Simulation summary

[LDA] ScBi2O4Br in P4/mmm: average volume per atom = 16 Å^3/atom
[r2SCAN+SOC] In4GaPAs4 in Imm2, -0.8% uniaxial deformation along [010]: average volume per atom = 27 Å^3/atom
[GGA-PBEsol] TiTa2Ru in F-43m, at a pressure of 9 GPa: average volume per atom = 15 Å^3/atom
[PET-OMat-S (machine-learned potential)] ScGaAlN3 in I4mm, +0.8% uniaxial deformation along [001]: average volume per atom = 10 Å^3/atom